Calculated properties

r2SCAN run on a Ga dangling bond (backed by three As) near the interface of Al2O3 on In0.5Ga0.5As(110), 0.8 Å into the In0.5Ga0.5As from interface 2, the lower (110) face of In0.5Ga0.5As against Al2O3, total charge +1, reaction: Ga-H + H on an anion → bare Ga + H2 (remark: one path at one site in one model; an end point may not be fully relaxed; the path dips below its start; not checked against measurements) finished: initial-state energy relative to an isolated neutral dangling bond, gas-phase H₂ and a hole at the valence-band maximum of In₀.₅Ga₀.₅As = -0.91 eV